{"compound": "H₂O₂* → 2 OH* step on Rh(111) bearing an adlayer of 3.0 PF₃/nm²", "system": "in-plane cell area 1.01 nm²", "method": "harmonic transition-state theory on r2SCAN+rVV10//rev-vdW-DF2", "remark": "the same calculation in rev-vdW-DF2 missed its lab check on clean surfaces' barriers; any barrier to entering the layer is left out; the slab's lower magnetic state isn't used", "log₁₀ of the reaction probability per gas-surface collision at 300 °C, without blocking by the layer": 0.0}
{"compound": "aqueous cleavage of the Si-As bond of SiH2(OH)-AsH2 (a cluster model of arsenic-doped silicon) by HF2⁻ with NH4⁺", "system": "associative route in 1 M pre-associated etchant with 3 extra explicit solvent waters", "method": "r2SCAN-D4/SMD//B3LYP-D4", "remark": "this method missed its lab check", "free energy of activation ΔG_act (25 °C, max. rise from reactants or any prior minimum) [kJ/mol]": 44.6, "common logarithm of the transition-state theory (TST) rate per bond per second with 1 molar pre-associated etchant at 25 °C": 5.0}
{"compound": "hafnon (HfSiO₄)", "system": "Si-on-Hf antisite defect paired with a B substitutional on Si, charge -2, spin 1/2, about Cs symmetry, nucleus: O with 1 Si at 1.61 Å and 1 Hf at 2.10 Å, 2.37 Å from the atom with the most spin, mean of 2 alike", "method": "HSE06", "¹⁷O principal hyperfine coupling constant (smallest in magnitude) [MHz]": -76.9, "principal component of A(¹⁷O) with the second-largest magnitude [MHz]": -77.0, "largest-magnitude principal value of the ¹⁷O hyperfine tensor [MHz]": -95.1, "core spin-polarisation contribution to A_iso(¹⁷O) [MHz]": 3.50}
{"compound": "amorphous form of Ga₂O₃", "system": "O atom (bonded to 3 Ga; 3.37 Å from the defect) at an O vacancy holding one H (charge -1; as H on metal; the missing O was bonded to 3 Ga; nearest metals Ga at 1.7 Å, Ga at 1.7 Å, Ga at 2.0 Å, Ga at 3.3 Å and Ga at 3.3 Å)", "method": "HSE06 on r2SCAN geometries", "remark": "such values missed their lab check; a learned potential made the glass; metals trap two of the electrons", "¹⁷O quadrupole coupling constant (C_Q) [MHz]": 6.20}
{"compound": "gaseous SnF3(NH2)", "system": "name: amidotrifluorotin", "method": "binary-encounter-Bethe (BEB) theory on G0W0 levels//ωB97X-D3(BJ)", "remark": "not checked against measurements", "k_ion (Maxwellian electrons, k_BT = 2 eV) [m³/s]": 5.1e-17, "k_ion (Maxwellian electrons, k_BT = 3 eV) [m³/s]": 6.6e-16, "k_ion (Maxwellian electrons, k_BT = 5 eV) [m³/s]": 6.3e-15, "k_ion (Maxwellian electrons, k_BT = 10 eV) [m³/s]": 4.4e-14}
{"compound": "HfZrO₄", "space_group": "Pc", "system": "Rh substitutional on Hf, net magnetization 1 μB (q = -2), 0 μB (q = -3), metastable geometry for q = -3", "method": "r²SCAN", "total mass-weighted distortion ΔQ (-2/-3) [amu^½ Å]": 3.90, "maximum displacement of any atom between the q = -2 and q = -3 geometries [angstrom]": 0.56}
{"compound": "amorphous In-Ga-Zn-O (In:Ga:Zn = 5:1:6)", "system": "Zn atom (bonded to 5 O at 1.99 to 2.27 Å) (the higher in coupling of 2 such), melt-quench model no. 6, without defects", "method": "LAK on r2SCAN geometries", "remark": "such values missed their lab check; a learned potential made the glass", "⁶⁷Zn NMR quadrupolar coupling parameter C_Q [MHz]": 14.4}
{"compound": "(111) crystal plane of beta-phase PbF₂, as a surface", "system": "reaction Pb* + 2 F* + PMe3(g) → Pb vacancy + PbF2(PMe3)(g) at a top Pb atom (originally bonded to 7 F), surface area of 1.35 nm² per cell", "method": "rev-vdW-DF2//r2SCAN+rVV10", "remark": "not checked against measurements; the vacancy's form may be peculiar to r2SCAN+rVV10", "net reaction energy per atom removed [eV]": 2.41}
{"compound": "C dangling bond (backed by three Si, a C adatom over a second-layer C) with added NH2 near the interface of SiO2 on the polar faces of 4H-SiC", "system": "0.4 Å into the a-SiO₂ from interface 1, (0001) Si face of 4H-SiC in contact with SiO₂", "method": "HSE06", "remark": "one site in one model; the site was built around H, so may be tight; a lower structure may be missing; the passivant also bonds to other atoms; the defect moves or rebonds away from this site; not checked against measurements", "passivation reaction energy (negative if exothermic) exchanging atoms with N2 molecules and H2 molecules (Fermi level at mid-gap of 4H-SiC) [eV]": -1.49, "ΔE_pass for NH₃ → 1/2 H₂ passivation (exothermic < 0), E_F at midgap of 4H-SiC [eV]": -0.38}
{"compound": "bare hexagonal La2O3(0001)", "system": "reaction La* + CH3COOH(g) → La(CH3COO)* + H* (on O) at a top La atom (originally bonded to 6 O), 1.20 nm² cell", "method": "r2SCAN+rVV10", "remark": "not checked against measurements", "reaction energy of ligand uptake [eV]": -1.93}
{"compound": "outward diffusion of C at the ferromagnetic Ni(111) surface", "system": "2.1 C atoms/nm², from the lowest-energy site at a depth of 2.15–4.3 Å to the lowest-energy site within 2.15 Å below the surface", "method": "rev-vdW-DF2 + harmonic transition-state theory", "remark": "this method missed its lab check", "base-10 logarithm of the rate constant in s⁻¹ at 200 °C": -7.4, "base-10 logarithm of the rate constant in s⁻¹ at 300 °C": -3.9, "base-10 logarithm of the rate constant in s⁻¹ at 400 °C": -1.3}
{"compound": "gas-phase reaction Sn(N(CH₃)₂)4 + BH₃ → SnH(N(CH₃)₂)3 + BH₂N(CH₃)₂", "method": "transition-state theory with Eckart tunneling on ωB97M-V//ωB97X-D3(BJ)", "remark": "not checked against measurements; in ωB97M-V at 300 °C it's limited by collisions, so only an upper bound; overstated, as the saddle lies below the reactants", "log10 k_HPL at 100 °C (k in cm³/molecule/s)": -9.2, "log10 k_HPL at 200 °C (k in cm³/molecule/s)": -9.2, "log10 k_HPL at 300 °C (k in cm³/molecule/s)": -9.1, "log10 k_HPL at 400 °C (k in cm³/molecule/s)": -9.1}
{"compound": "reaction SiH2I2* → SiH2I* + I* on Si-terminated PtSi(011) (axes b < a < c) precovered with 4.4 PF3 per nm²", "system": "in-plane cell area 1.58 nm²", "method": "harmonic transition-state theory on optB88-vdW//rev-vdW-DF2", "remark": "the same calculation in rev-vdW-DF2 missed its lab check on clean surfaces' barriers; the layer has a lower arrangement that the search missed; the surface itself rearranges; the layer rearranges into a higher form than its reference, and a lower one may exist; the search may have missed a lower arrangement of the layer", "log10 k_fwd (s⁻¹) at 200 °C": 6.0, "log10 k_fwd (s⁻¹) at 300 °C": 7.1, "log10 k_fwd (s⁻¹) at 400 °C": 7.9}
{"compound": "the (22-43)[1-100] symmetric tilt grain boundary in hcp Zr", "method": "r²SCAN", "remark": "may depend on the cell's size", "d_min(Zr-Zr) [angstrom]": 2.88}
{"compound": "hydroxylated α-Al₂O₃(0001) (15.3 bridging OH/nm²)", "system": "O atom (in a molecule with no bond to the surface; bonded to C; accepting 2 H bonds from O) of intact adsorbed tBuCOOH, coverage = 0.73/nm2", "method": "r2SCAN on r2SCAN+rVV10 geometries", "ground-state q_Bader(O) [e]": -1.24, "final-state partial charge on O from Bader analysis, including the charge of the core hole [e]": -0.70, "extra electrons in the adsorbate's Bader volumes with the core hole relative to the ground state (overestimate of charge transfer)": 0.09}
{"compound": "clean GaP(110)", "system": "reaction GeH4(g) → GeH3* + H* (dissociative adsorption; GeH3 goes to the Ga atom and H to the P atom) at two bonded surface atoms (bare Ga and bare P), 1.25 nm² cell", "method": "transition-state theory on rev-vdW-DF2//r2SCAN+rVV10", "remark": "r2SCAN+rVV10 missed its lab check on barriers", "log10 of the pseudo-first-order rate constant (s⁻¹) for reaction of a free site with the gas at 1 Torr and 400 °C": -2.7, "log10 of the pseudo-first-order rate constant (s⁻¹) for reaction of a free site with the gas at 1 Torr and 550 °C": -1.5, "log10 of the pseudo-first-order rate constant (s⁻¹) for reaction of a free site with the gas at 1 Torr and 700 °C": -0.6, "log10 of the rate constant (s⁻¹) for reaction from the adsorbed state at 400 °C": 4.4, "log10 of the rate constant (s⁻¹) for reaction from the adsorbed state at 550 °C": 5.9, "log10 of the rate constant (s⁻¹) for reaction from the adsorbed state at 700 °C": 7.0}
{"compound": "amorphous In-Zn oxide (In:Zn = 1:3)", "system": "Zn atom (bonded to 4 O at 1.98 to 2.08 Å), defect-free, quenched sample 6", "method": "r2SCAN with semicore states", "remark": "such values missed their lab check; a learned potential made the glass", "⁶⁷Zn NMR quadrupolar coupling parameter C_Q [MHz]": 22.4}
{"compound": "bare NiSi(010), in the setting Pnma, whose b is the shortest axis", "system": "C atom (bonded to O and Cr; one of 5 alike) of intact adsorbed Cr(CO)6, coverage 0.89 per nm²", "method": "PBEsol ΔSCF on r2SCAN+rVV10 geometries", "remark": "its lab check passed, but had no case like this; the thin slab distorts; the surface is metastable, as it has a lower form; at best metastable, as a reacted form is lower; a charge-transfer final state, so the main line may lie higher", "C 1s binding energy (referenced to the Fermi level, calibrated to one measured line) [eV]": 286.10}
{"compound": "anatase TiO₂ co-doped with 1 La on Ti and 1 Cl on O sites per 16 formula units", "system": "energetically preferred among sampled configurations, mechanically free", "method": "HSE06 on r2SCAN+rVV10 geometries", "remark": "the same calculation in r2SCAN+rVV10 missed its lab check; the rutile cell can't hold a distortion that may lower it; these methods wrongly put other TiO2 phases below rutile", "energy difference ΔE relative to the rutile structure [meV per formula unit]": -55.3}
{"compound": "hydroxyl-covered monoclinic ZrO₂(-111) with 4.5 bridged OH groups per nm²", "system": "band of the Zr-O stretch of O bonded to Hf and Zr (mixed with the antisymmetric Zr-O stretch of O bonded to Hf and three Zr; one mode per cell) at the reacting site before the step O-HfCl3* + H2O → O-HfCl2(OH)* + HCl (earlier: HfCl4 binds at O-H and loses Cl as HCl), in-plane cell area of 1.3 nm²", "method": "rev-vdW-DF2", "remark": "not checked against measurements; less sure, as it couples to atoms that were held", "IR intensity per cell with the field normal to the surface [km/mol]": 20}
{"compound": "amorphous In-Ga-Zn-O (In:Ga:Zn = 3:2:1)", "system": "O atom (bonded to 1 In and 3 Ga at 1.91 to 2.13 Å), melt-quench model no. 7, without defects", "method": "LAK on r2SCAN geometries", "remark": "such values missed their lab check; a learned potential made the glass", "¹⁷O quadrupole coupling constant (C_Q) [MHz]": 1.41}
{"compound": "amorphous In-Ga-Zn-O (In:Ga:Zn = 1:3:2)", "system": "O atom (bonded to 2 Ga and 1 Zn; 3.56 Å from the defect) at an O vacancy holding one H (charge -1; as H on metal; the missing O was bonded to 2 Ga and 2 Zn; nearest metals Ga at 1.8 Å, Zn at 2.2 Å, Ga at 2.4 Å, Zn at 3.3 Å and Ga at 3.6 Å)", "method": "LAK on r2SCAN geometries", "remark": "such values missed their lab check; a learned potential made the glass; metals trap two of the electrons, and in HSE06 such forms are almost never as stable as charge +1", "¹⁷O quadrupole coupling constant (C_Q) [MHz]": -2.49}
{"compound": "H interstitial near the amorphous HfO₂/amorphous In₂O₃ interface", "system": "depth of 3.2 Å in amorphous In₂O₃ from interface 1, 1 O neighbor(s) in charge state +1, 1 In neighbor(s) in charge state -1, E_F = E_VBM of a-In₂O₃, referenced to molecular H₂", "method": "r²SCAN", "remark": "one site in one model; includes a wider rearrangement of the stack; not checked against measurements", "formation energy, charge state 0 [eV]": 3.09}
{"compound": "a (110) superlattice of perovskite BaTiO3 and BaZrO3", "system": "3 and 1 cation planes in turn, stress-free, space group Pmm2, pseudocubic axes a ≤ b", "method": "LDA", "remark": "the same calculation in r2SCAN+rVV10 missed its lab check; the cell is polar, so this may be a frozen ferroelectric's response", "ω_soft (E ∥ a) [cm-1]": 123, "b-axis soft-mode frequency [cm-1]": 123, "soft-mode frequency (E ∥ c) [cm-1]": 150, "soft-mode fraction of the ionic dielectric constant along a": 0.51, "fractional soft-mode contribution to ε_ion along b": 0.51, "soft-mode dielectric strength normalised to the sum over all polar phonons (E ∥ c)": 0.30}
{"compound": "bare Cu(111)", "system": "C atom (bonded to 2 H and 2 C; one of 2 alike) of intact adsorbed 3-hexyne, coverage 0.67 per nm²", "method": "r2SCAN ΔSCF on r2SCAN+rVV10 geometries", "remark": "not checked against measurements", "core-level C 1s binding-energy shift (relative to C bonded to 2 H and 2 C in gaseous hexyne, after adding the adsorbate-free surface's work function) [eV]": -1.82, "initial-state part of the C 1s shift (relative to C bonded to 2 H and 2 C in gaseous hexyne, after adding the adsorbate-free surface's work function) [eV]": 0.63, "final-state (screening) part of the C 1s shift (relative to C bonded to 2 H and 2 C in gaseous hexyne, after adding the adsorbate-free surface's work function) [eV]": -2.45}
{"compound": "SiClF* dissociation to SiF* + Cl* over Si-terminated HfSi(210) (lattice constants b < c < a)", "method": "harmonic transition-state theory on optB88-vdW//rev-vdW-DF2", "remark": "the same calculation in rev-vdW-DF2 missed its lab check on barriers", "log10 k_fwd (s⁻¹) at 200 °C": 11.1, "log10 k_fwd (s⁻¹) at 300 °C": 11.4, "log10 k_fwd (s⁻¹) at 400 °C": 11.6, "log10 of the reverse rate constant in s⁻¹ at 300 °C, per site at unit coverages": 9.7}
{"compound": "ZB InP", "system": "In-on-P antisite defect, charge +1, spin 3/2, about Td symmetry, nucleus: In with 4 P at 2.55 to 2.57 Å, 6.49 Å from the atom with the most spin, mean of 12 alike", "method": "DD-PBE0 on HSE06 geometries", "local spin population from Voronoi analysis [electrons]": 0.014}
{"compound": "tetragonal BaTiO₃", "system": "Ca substitutional on Ba", "method": "DD-RSH-CAM", "remark": "the perfect host is probably unstable at 0 K", "lower limit of the stable charge states [e]": 0.00}
{"compound": "α-cristobalite SiO₂(101) with 4.9 Q³ silanols/nm²", "system": "C atom (in C8H20HfN2; bonded to 2 H, N and C; C-N 1.45 Å, C-C 1.53 Å) of the adsorbed product of the step O-Hf(NEt2)3* + H → O-Hf(NEt2)2* + HNEt2 (earlier: Hf(NEt2)4 binds at O-H and loses NEt2 as HNEt2), coverage = 0.61/nm2", "method": "HSE06 ΔSCF on r2SCAN+rVV10 geometries", "remark": "its lab check passed, but had no case like this; the product may have lower forms", "BE(C 1s) relative to E_vac of the surface prior to adsorption (single-line experimental calibration) [eV]": 291.05}
{"compound": "cleavage of the Si-N bond in Si(NHSiH₃)₂(NH₂)-NHSiH₃ (Si3N4 cluster model) by aqueous HF in the presence of H₃PO₄", "system": "associative route in 1 M pre-associated etchant with 3 extra explicit solvent waters", "method": "r2SCAN-D4/SMD//B3LYP-D4", "remark": "this method missed its lab check; ωB97M-V's Si-N barriers are far below those from measured etch rates", "free energy of activation ΔG_act (25 °C, max. rise from reactants or any prior minimum) [kJ/mol]": 34.5, "common logarithm of the transition-state theory (TST) rate per bond per second with 1 molar pre-associated etchant at 25 °C": 6.7}
{"compound": "pyridine adsorbed on GaN(0001), with H on three in four of the top Ga atoms", "system": "coverage 0.95 per nm², reacted: C5H7N (with H2 from the surface, on Ga)", "method": "rev-vdW-DF2//r2SCAN+rVV10", "remark": "not checked against measurements; the slab has an unscreened polarization field; other products may be lower", "adsorption energy of the reacted state relative to the gas-phase molecule (negative if exothermic) [eV]": -1.49}
{"compound": "reaction IrCl(CO)3* → Ir(CO)3* + Cl* on Si-terminated IrSi(011) (axes b < a < c) precovered with 3.8 N(CH3)2 per nm²", "system": "in-plane cell area 1.57 nm²", "method": "r2SCAN+rVV10//rev-vdW-DF2", "remark": "the same calculation in rev-vdW-DF2 missed its lab check on clean surfaces' barriers; it may split as it lands", "E_TS − E_IS, with the adsorbed reactant as initial state [eV]": 0.04}